Relaxed structures from a DFT study of TiI4 adsorbed on Al-terminated γ-TiAl(110) precovered with 19.0 Ti per nm²

They can include metastable forms and reference structures, such as a clean host or a free molecule. Learned potentials proposed many of the starting structures, and made any amorphous part.

A slab (Al48I4Ti63, net moment 1.1 μB), relaxed in rev-vdW-DF2 with the first 48 atoms held:
115
Lattice="12.1905 0 0 -4.0635 11.2331 0 0 0 27.5" pbc="T T F"
Al 0 1.404 6
Al 4.064 1.404 6
Al 8.127 1.404 6
Al 0 4.212 6
Al 4.064 4.212 6
Al 8.127 4.212 6
Al 0 7.021 6
Al 4.064 7.021 6
Al 8.127 7.021 6
Al 0 9.829 6
Al 4.064 9.829 6
Al 8.127 9.829 6
Ti 2.032 0 7.404
Ti 6.095 0 7.404
Ti 10.159 0 7.404
Ti 2.032 2.808 7.404
Ti 6.095 2.808 7.404
Ti 10.159 2.808 7.404
Ti -2.032 5.617 7.404
Ti 2.032 5.617 7.404
Ti 6.095 5.617 7.404
Ti -2.032 8.425 7.404
Ti 2.032 8.425 7.404
Ti 6.095 8.425 7.404
Al 0 1.404 8.808
Al 4.064 1.404 8.808
Al 8.127 1.404 8.808
Al 0 4.212 8.808
Al 4.064 4.212 8.808
Al 8.127 4.212 8.808
Al 0 7.021 8.808
Al 4.064 7.021 8.808
Al 8.127 7.021 8.808
Al 0 9.829 8.808
Al 4.064 9.829 8.808
Al 8.127 9.829 8.808
Ti 2.032 0 10.212
Ti 6.095 0 10.212
Ti 10.159 0 10.212
Ti 2.032 2.808 10.212
Ti 6.095 2.808 10.212
Ti 10.159 2.808 10.212
Ti -2.032 5.617 10.212
Ti 2.032 5.617 10.212
Ti 6.095 5.617 10.212
Ti -2.032 8.425 10.212
Ti 2.032 8.425 10.212
Ti 6.095 8.425 10.212
Al 0.001 1.403 11.613
Al 4.069 1.4 11.607
Al 8.117 1.401 11.617
Al 0.006 4.211 11.615
Al 4.064 4.221 11.613
Al 8.121 4.212 11.614
Al 0.007 7.014 11.609
Al 4.063 7.021 11.61
Al 8.122 7.018 11.605
Al 0.009 9.83 11.61
Al 4.062 9.835 11.618
Al 8.119 9.837 11.611
Ti -2.026 8.427 12.944
Ti 10.151 0.013 13.005
Ti 2.051 2.814 12.972
Ti 6.077 2.813 12.97
Ti 10.154 2.807 12.981
Ti 2.031 5.618 13.003
Ti 6.1 5.624 12.998
Ti 10.158 5.607 12.975
Ti 2.045 8.429 12.989
Ti 6.085 8.431 12.977
Ti -2.021 11.227 12.979
Ti 2.02 11.213 13.016
Al 0.019 1.422 14.444
Al 4.079 1.379 14.442
Al 8.082 1.379 14.44
Al 0.01 7.014 14.448
Al 4.069 7.004 14.423
Al 8.126 7.005 14.429
Al 8.104 9.853 14.435
Al 0.023 4.211 14.471
Al 8.1 4.215 14.459
Al 4.067 4.256 14.471
Al 0.003 9.82 14.478
Al 4.076 9.872 14.498
Ti 10.099 2.789 15.746
Ti -2.071 8.432 15.657
Ti 2.098 2.83 15.754
Ti 6.055 2.827 15.757
Ti 10.173 5.573 15.755
Ti 2.138 8.429 15.79
Ti 6.087 8.432 15.785
Ti -2.034 11.229 15.762
Ti 10.189 0.044 15.861
Ti 6.107 5.646 15.866
Ti 2.024 5.654 15.87
Ti 1.989 11.151 15.931
Ti 3.999 1.425 17.241
Ti 0.421 1.391 17.313
Ti 7.846 1.449 17.279
Ti -0.18 4.046 17.288
Ti 4.141 4.206 17.295
Ti 8.186 4.249 17.291
Ti 3.983 7.027 17.298
Ti -0.319 7.085 17.307
Ti 8.668 7.067 17.329
Ti 8.018 9.784 17.271
Ti -0.448 9.724 17.384
Ti 4.308 9.834 17.4
Ti 10.205 1.658 18.125
Ti 6.353 7.194 18.168
Ti 1.775 8.494 18.356
I 1.842 5.547 18.828
I 5.914 0.083 18.983
I -0.78 8.342 19.882
I 4.4 8.367 19.949

A slab (Al48I4Ti63, net moment 2.1 μB), relaxed in rev-vdW-DF2 with the first 48 atoms held:
115
Lattice="12.1905 0 0 -4.0635 11.2331 0 0 0 27.5" pbc="T T F"
Al 0 1.404 6
Al 4.064 1.404 6
Al 8.127 1.404 6
Al 0 4.212 6
Al 4.064 4.212 6
Al 8.127 4.212 6
Al 0 7.021 6
Al 4.064 7.021 6
Al 8.127 7.021 6
Al 0 9.829 6
Al 4.064 9.829 6
Al 8.127 9.829 6
Ti 2.032 0 7.404
Ti 6.095 0 7.404
Ti 10.159 0 7.404
Ti 2.032 2.808 7.404
Ti 6.095 2.808 7.404
Ti 10.159 2.808 7.404
Ti -2.032 5.617 7.404
Ti 2.032 5.617 7.404
Ti 6.095 5.617 7.404
Ti -2.032 8.425 7.404
Ti 2.032 8.425 7.404
Ti 6.095 8.425 7.404
Al 0 1.404 8.808
Al 4.064 1.404 8.808
Al 8.127 1.404 8.808
Al 0 4.212 8.808
Al 4.064 4.212 8.808
Al 8.127 4.212 8.808
Al 0 7.021 8.808
Al 4.064 7.021 8.808
Al 8.127 7.021 8.808
Al 0 9.829 8.808
Al 4.064 9.829 8.808
Al 8.127 9.829 8.808
Ti 2.032 0 10.212
Ti 6.095 0 10.212
Ti 10.159 0 10.212
Ti 2.032 2.808 10.212
Ti 6.095 2.808 10.212
Ti 10.159 2.808 10.212
Ti -2.032 5.617 10.212
Ti 2.032 5.617 10.212
Ti 6.095 5.617 10.212
Ti -2.032 8.425 10.212
Ti 2.032 8.425 10.212
Ti 6.095 8.425 10.212
Al 0 1.405 11.628
Al 4.06 1.411 11.604
Al 8.13 1.408 11.6
Al -0.002 4.186 11.632
Al 4.056 4.214 11.611
Al 8.137 4.218 11.606
Al -0.003 7.007 11.608
Al 4.059 7.021 11.613
Al 8.135 7.036 11.616
Al -0.002 9.832 11.6
Al 4.065 9.824 11.608
Al 8.129 9.845 11.632
Ti 6.1 2.841 12.938
Ti 2.034 11.219 12.939
Ti 2.034 0.028 13.013
Ti 10.153 0.013 13.009
Ti 2.023 2.789 13.046
Ti 10.161 2.784 13.032
Ti 2.027 5.587 12.982
Ti 10.162 5.602 12.977
Ti 6.099 5.655 12.977
Ti -2.005 8.443 12.97
Ti 2.018 8.403 12.975
Ti 6.083 8.443 13.001
Al 4.165 1.437 14.376
Al 8.026 1.425 14.367
Al 4.101 4.272 14.431
Al 8.099 4.28 14.413
Al -0.006 6.985 14.423
Al 8.17 7.07 14.423
Al 0.047 9.791 14.395
Al 3.997 9.752 14.432
Al -0.011 4.14 14.491
Al 4.026 7.022 14.469
Al 8.145 9.876 14.467
Al -0.002 1.405 15.215
Ti 2.306 0.013 15.726
Ti 5.819 11.213 15.706
Ti 9.884 2.824 15.809
Ti 6.106 2.92 15.75
Ti -2.011 5.586 15.788
Ti 1.988 5.576 15.787
Ti 6.144 5.719 15.795
Ti -1.955 8.443 15.764
Ti 1.947 8.388 15.818
Ti 6.117 8.441 15.815
Ti 2.027 11.184 15.756
Ti 2.302 2.818 15.851
Ti -0.024 3.971 17.229
Ti -0.01 6.961 17.221
Ti 4.318 1.386 17.273
Ti 7.881 1.374 17.269
Ti 8.039 4.306 17.28
Ti 4.195 4.364 17.267
Ti 3.643 7.073 17.34
Ti 8.425 7.111 17.29
Ti -0.117 9.87 17.321
Ti 8.047 10.11 17.264
Ti 4.291 9.811 17.368
Ti 10.711 1.311 17.834
Ti 1.443 1.207 17.899
Ti 6.098 7.005 18.144
Ti 11.922 0.015 19.734
I 3.474 0.26 19.778
I 8.827 0.25 19.81
I -0.028 2.857 19.887
I 8.06 8.43 19.892
